Computed values

crystal	symmetry	case	method	result
ScSbSe3	P21/m	sheet, 2 layers	r2SCAN+D3(BJ)	VBM depth below vacuum 5.4 eV
SrSnO3	C2221	neutral O interstitial, 40-atom cell, from the pure elements	HSE06 hybrid DFT	defect formation enthalpy ΔHf 0.3 eV
Ca3Ni4Sn4	I-43m	neutral Ca-on-Sn antisite, 33-atom cell, from the pure elements	r2SCAN+rVV10	defect formation enthalpy ΔHf 1.6 eV
Ni4RuFe3Nb4Mg4	P-43m	-	r2SCAN meta-GGA	volume per atom 14 Å^3/atom